Calculated properties

We ran HSE on the (Sb_Si + Se_Si) complex in silicon (in its lowest form at each charge) (remark: the pair may not be bound) and found that its hydrostatic strain-induced shift in formation energy for charge state q = +2 at ΔV/V = +1.5%, with EF at the valence band maximum is -165 meV. When the (Si_Hf + Ti_Hf) complex in hafnon (hafnium silicate) (in its lowest form at each charge) is calculated with HSE (remark: not checked against measurements), the formation energy change ΔE_form of the defect in charge state 0 for a +1.5% hydrostatic change in cell volume is 286 meV, the formation enthalpy change of the defect in charge state 0 with +2% equibiaxial strain in the (001) plane is 689 meV, the strain-induced shift in formation energy for the lowest-energy defect orientation, uniaxial stress along [100], -1% strain, q = 0 is -270 meV and the strain-induced shift in formation energy for the lowest-energy defect orientation, uniaxial stress along [100], +1% strain, q = 0 is 142 meV. When As on Si's site next to N on C's site in 4H-SiC (space group P63mc) (in its lowest form at each charge) is calculated with HSE (remark: not checked against measurements), the hydrostatic strain-induced shift in formation energy for charge state q = +1 at ΔV/V = +1.5%, with EF at the valence band maximum is -63 meV, the formation energy at +2% (001) biaxial strain relative to the unstrained crystal, charge state +1, Fermi level at the valence band maximum is -163 meV, the change in defect formation energy at -1% strain under uniaxial stress along [100] for charge state +1, most favorable orientation, Fermi level at the VBM is 47 meV and the change in defect formation energy at +1% strain under uniaxial stress along [100] for charge state +1, most favorable orientation, Fermi level at the VBM is -51 meV.